At the r²SCAN level, Ca2H3Br (P-3m1) shows an average electron effective mass of 0.73 m0.

At the r2SCAN+rVV10 level, C19H17BrO2 (P2_1) shows an average electron effective mass of 4.80 m0.

According to r²SCAN, RbPaO3 (Pm-3m) has an average electron effective mass of 13.00 m0.

According to r²SCAN, Fr2RbNbF6 (Fm-3m) has an average electron effective mass of 11.00 m0.

According to r²SCAN, chalcopyrite-type CuPN2 has an average electron effective mass of 0.42 m0.

According to r2SCAN+U, RuCoBiSrO6 (Pc) has an average electron effective mass of 4.00 m0.

At the r²SCAN level, NbScRa2O6 (Fm-3m) shows an average electron effective mass of 0.76 m0.

According to r²SCAN, TiK2O3 (Cmcm) has an average electron effective mass of 2.20 m0.

At the r2SCAN+rVV10 level, Al(OH)2I·2H2O (C2/c) shows an average electron effective mass of 0.40 m0.

At the r²SCAN level, Ca4Ag3CsF12 (Im-3) shows an average electron effective mass of 0.63 m0.

At the r2SCAN+rVV10 level, NbNaRbCl6 (P-31c) shows an average electron effective mass of 6.20 m0.

At the r2SCAN+rVV10 level, C14H8N2O8 (P-1) shows an average electron effective mass of 4.80 m0.

At the r²SCAN level, LiZnPO4·H2O (Pna2_1) shows an average electron effective mass of 0.54 m0.

According to r2SCAN+rVV10, C9H14Cl3HgN (Ama2) has an average electron effective mass of 1.80 m0.

At the r²SCAN level, double perovskite TaHoEu2O6 shows an average electron effective mass of 1.10 m0.

At the r2SCAN+U+rVV10 level, MnOHBr (P6_3mc) shows an average electron effective mass of 0.36 m0.

According to r²SCAN, NpNaRb2O4 (P2/m) has an average electron effective mass of 11.00 m0.

According to r²SCAN, SnPt2Hf2Ge (Pm) has an average electron effective mass of 0.88 m0.

According to r2SCAN+rVV10, ThNa2Te3 (C2/m) has an average electron effective mass of 0.69 m0.

At the r2SCAN+U level, GaMn3Li2O8 (C2/m) shows an average electron effective mass of 1.90 m0.

According to r2SCAN+rVV10, C12H12BiCl3N2 (P-1) has an average electron effective mass of 2.00 m0.

According to r2SCAN+rVV10, Sr2LaUS6 (P21/c) has an average electron effective mass of 7.10 m0.

At the r²SCAN level, NpAgNa2O6 (C2/m) (remark: Its Ag is formally divalent, but has no moment here. Opposed spins weren't tried, and may lie lower and have a far wider gap, so this state and its values may be false) shows an average electron effective mass of 1.50 m0.

According to r²SCAN, RhAg2F8 (C2/m) has an average electron effective mass of 1.80 m0.

At the r²SCAN level, CuScSe2 (C2/m) shows an average electron effective mass of 0.51 m0.

At the r²SCAN level, CaBiBF10 (P2_1/c) shows an average electron effective mass of 1.80 m0.

According to r2SCAN+U, Cr2Mg3O8 (C222_1) has an average electron effective mass of 16.00 m0.

Experiment gives SnO2 (rutile, P42/mnm) an electron mass of 0.24 m_e. According to r²SCAN, anatase-type SnO2 (I4_1/amd) has an average electron effective mass of 0.25 m0.

At the r²SCAN level, Ag5VO4F2 (Amm2) shows an average electron effective mass of 1.50 m0.

According to r²SCAN, KDy(SO4)2·H2O (P2_1/c) has an average electron effective mass of 0.65 m0.

According to r2SCAN+rVV10, Ba3NI3 (C2/m) has an average electron effective mass of 0.39 m0.

According to r²SCAN, AlYO2S (P4mm) has an average electron effective mass of 0.51 m0.